First-principles data

HgZn4SeTe4 (space group Cm), (010) surface, 8.6 Å film by r²SCAN -> CBM depth below vacuum 3.6 eV